Calculations on the reaction Cu(hfac)(cod)* → Cu(cod)* + hfac* on Al-terminated θ-CuAl2(001) precovered with 21.9 Cu per nm² (1.83 nm² cell, cod: 1,5-cyclooctadiene, hfac: hexafluoroacetylacetonate) with rev-vdW-DF2 (remark: the saddle has no imaginary mode on a rigid slab; the surface itself rearranges; counts from the reactant's rearranged layer; the layer is metastable; an earlier saddle may be higher) yield a Cu-O bond length in the transition state (breaking bond) of 2.88 Å, a net QTAIM charge on the adsorbate in the transition state of -0.53 e and a change in forward activation energy on including zero-point energy of 0.01 eV.